Calculations on an O atom (bonded to 1 In and 2 Ga; 2.67 Å from the defect) at an O vacancy holding one H (charge +1; as H on metal; the missing O was bonded to 1 In, 1 Ga and 1 Zn; nearest metals Zn at 2.0 Å, Ga at 2.0 Å, In at 2.5 Å, Ga at 2.7 Å and Ga at 3.1 Å) in amorphous form of InGaZnO4 with LAK on r2SCAN geometries (remark: such values missed their lab check; a learned potential made the glass) yield a quadrupole coupling C_Q of ¹⁷O of 5.04 MHz.